Calculated properties

crystal, space group, functional, remark, result, experiment
hexagonal Mn₃FeGaS₆, #173, HSE06, -, site magnetic moment (max.) 4.25 μ_B; saturation magnetic polarisation J_s 0.00 T, -
triclinic Fe₈Ge₃O₁₆, #1, r2SCAN+U, -, site magnetic moment (max.) 3.92 μ_B; saturation magnetic polarisation J_s 0.00 T; magnetic energy difference ΔE = E_other − E_FM (lowest-energy other order) -88 meV per magnetic atom, -
orthorhombic NiCrS₂Cl, #62, r2SCAN, -, site magnetic moment (max.) 2.64 μ_B; saturation magnetic polarisation J_s 0.13 T; magnetic energy difference ΔE = E_other − E_FM (lowest-energy other order) -42 meV per magnetic atom, -
triclinic V₉O₁₀, #2, r2SCAN+U, -, site magnetic moment (max.) 2.15 μ_B; saturation magnetic polarisation J_s 0.00 T; magnetic energy difference ΔE = E_other − E_FM (lowest-energy other order) -233 meV per magnetic atom, -
tetragonal Co₂RhPt₂, #92, r2SCAN, -, site magnetic moment (max.) 2.21 μ_B; saturation magnetic polarisation J_s 1.06 T; abs(P(E_F)) 58 %; magnetic energy difference ΔE = E_other − E_FM (lowest-energy other order) 151 meV per magnetic atom, -
tetragonal Zr₂MnCo₄Al, #141, PBE, -, site magnetic moment (max.) 3.36 μ_B; saturation magnetic polarisation J_s 0.64 T; abs(P(E_F)) 75 %; magnetic energy difference ΔE = E_other − E_FM (lowest-energy other order) 64 meV per magnetic atom, -
rhombohedral LaNi₈, #160, r2SCAN, -, site magnetic moment (max.) 0.80 μ_B; saturation magnetic polarisation J_s 0.41 T; abs(P(E_F)) 69 %; magnetic energy difference ΔE = E_other − E_FM (lowest-energy other order) 38 meV per magnetic atom, -
orthorhombic MoF₄, #69, r2SCAN+U, -, site magnetic moment (max.) 1.03 μ_B; saturation magnetic polarisation J_s 0.00 T; magnetic energy difference ΔE = E_other − E_FM (lowest-energy other order) -46 meV per magnetic atom, -
KPdCrF6, R-3m, r2SCAN+U, -, site magnetic moment (max.) 2.42 μ_B; saturation magnetic polarisation J_s 0.00 T, -
tetragonal AgMgO₂, #140, r2SCAN, -, site magnetic moment (max.) 0.19 μ_B; saturation magnetic polarisation J_s 0.00 T; magnetic energy difference ΔE = E_other − E_FM (lowest-energy other order) -11 meV per magnetic atom, -
triclinic Li₅Fe₃Si₂O₁₀, #1, r2SCAN+U, -, site magnetic moment (max.) 3.86 μ_B; saturation magnetic polarisation J_s 0.34 T; magnetic energy difference ΔE = E_other − E_FM (lowest-energy other order) -62 meV per magnetic atom, -
trigonal Gd₂Y₃P₄, #164, r2SCAN+rVV10, -, site magnetic moment (max.) 7.29 μ_B; saturation magnetic polarisation J_s 0.00 T; abs(P(E_F)) 0.0 %; magnetic energy difference ΔE = E_other − E_FM (lowest-energy other order) -18.2 meV per magnetic atom, -
cubic CaCu₃Pt₄O₁₂, #204, PBE, -, site magnetic moment (max.) 0.51 μ_B; saturation magnetic polarisation J_s 0.16 T; magnetic energy difference ΔE = E_other − E_FM (lowest-energy other order) 1 meV per magnetic atom, -
tetragonal LuMnGe, #129, r2SCAN, -, site magnetic moment (max.) 3.66 μ_B; saturation magnetic polarisation J_s 0.00 T; abs(P(E_F)) 0.0 %; magnetic energy difference ΔE = E_other − E_FM (lowest-energy other order) -51 meV per magnetic atom, -
orthorhombic FeV₃O₉, #62, r2SCAN+U, -, site magnetic moment (max.) 3.99 μ_B; saturation magnetic polarisation J_s 0.00 T; magnetic energy difference ΔE = E_other − E_FM (lowest-energy other order) -2 meV per magnetic atom, -
monoclinic Li₃FeNbO₅, #15, r2SCAN+U, the magnetic order is undecided, site magnetic moment (max.) 3.47 μ_B; saturation magnetic polarisation J_s 0.50 T; magnetic energy difference ΔE = E_other − E_FM (lowest-energy other order) 0.0 meV per magnetic atom, -
monoclinic Lu₄Ag₄O₉, #6, r2SCAN, -, site magnetic moment (max.) 0.70 μ_B; saturation magnetic polarisation J_s 0.00 T; magnetic energy difference ΔE = E_other − E_FM (lowest-energy other order) -19 meV per magnetic atom, -
cubic CdMn₃O₄, #221, r2SCAN+U, -, site magnetic moment (max.) 4.30 μ_B; saturation magnetic polarisation J_s 0.00 T; magnetic energy difference ΔE = E_other − E_FM (lowest-energy other order) -45 meV per magnetic atom, -
tetragonal Th₂PaO₆, #139, r2SCAN, the magnetic order is undecided, site magnetic moment (max.) 0.76 μ_B; saturation magnetic polarisation J_s 0.09 T; abs(P(E_F)) 100 %; magnetic energy difference ΔE = E_other − E_FM (lowest-energy other order) 0.0 meV per magnetic atom, -
monoclinic Ba₂MnFeO₆, #9, r2SCAN+U, -, site magnetic moment (max.) 3.31 μ_B; saturation magnetic polarisation J_s 0.00 T; magnetic energy difference ΔE = E_other − E_FM (lowest-energy other order) -21 meV per magnetic atom, -
trigonal Fe₂O₃, #163, r2SCAN+U, -, site magnetic moment (max.) 3.99 μ_B; saturation magnetic polarisation J_s 0.00 T; magnetic energy difference ΔE = E_other − E_FM (lowest-energy other order) -256 meV per magnetic atom, "Fe2O3 (cubic spinel, Fd-3m): saturation magnetisation 0.503 T (approximate, acicular particles); Fe2O3 (α, corundum, R-3c): ordered moment 5 μB (for Fe)"
tetragonal Ni₂VSi, #139, r2SCAN, -, site magnetic moment (max.) 1.05 μ_B; saturation magnetic polarisation J_s 0.00 T; abs(P(E_F)) 0.0 %; magnetic energy difference ΔE = E_other − E_FM (lowest-energy other order) -26 meV per magnetic atom, -
KScV3O5, Pm, HSE06, -, site magnetic moment (max.) 2.18 μ_B; saturation magnetic polarisation J_s 0.00 T; magnetic energy difference ΔE = E_other − E_FM (lowest-energy other order) -247 meV per magnetic atom, -
monoclinic Np₂Mo₃Si₄, #14, r2SCAN, -, site magnetic moment (max.) 3.39 μ_B; saturation magnetic polarisation J_s 0.52 T; abs(P(E_F)) 5 %, -
tetragonal Rb₄Co₃FeO₈, #99, r2SCAN+U, -, site magnetic moment (max.) 3.64 μ_B; saturation magnetic polarisation J_s 0.05 T, -
triclinic Mn₁₀Fe₁₀B₁₉, #1, r2SCAN, -, site magnetic moment (max.) 2.53 μ_B; saturation magnetic polarisation J_s 1.51 T; abs(P(E_F)) 8 %; magnetic energy difference ΔE = E_other − E_FM (lowest-energy other order) 38 meV per magnetic atom, -
tetragonal HfFe₂Ge₂, #139, r2SCAN, -, site magnetic moment (max.) 2.70 μ_B; saturation magnetic polarisation J_s 0.00 T; abs(P(E_F)) 0.0 %; magnetic energy difference ΔE = E_other − E_FM (lowest-energy other order) -5.4 meV per magnetic atom, -
tetragonal Ni₃FeO₄, #139, r2SCAN+rVV10, -, site magnetic moment (max.) 3.51 μ_B, -
SrIrF7, C2/m, PBE, -, site magnetic moment (max.) 0.82 μ_B; saturation magnetic polarisation J_s 0.00 T; magnetic energy difference ΔE = E_other − E_FM (lowest-energy other order) -1 meV per magnetic atom, -
monoclinic CsTi₂Cl₇, #13, PBE, -, site magnetic moment (max.) 0.73 μ_B; saturation magnetic polarisation J_s 0.00 T; magnetic energy difference ΔE = E_other − E_FM (lowest-energy other order) -4 meV per magnetic atom, -
monoclinic Cm₃Pd₂Ga₅Al₄, #12, r2SCAN, -, site magnetic moment (max.) 6.96 μ_B; saturation magnetic polarisation J_s 0.00 T; abs(P(E_F)) 0.0 %; magnetic energy difference ΔE = E_other − E_FM (lowest-energy other order) -11 meV per magnetic atom, -
monoclinic ScCrF₅, #15, r2SCAN+rVV10, the magnetic order is undecided, site magnetic moment (max.) 3.02 μ_B; saturation magnetic polarisation J_s 0.47 T; magnetic energy difference ΔE = E_other − E_FM (lowest-energy other order) 0.0 meV per magnetic atom, -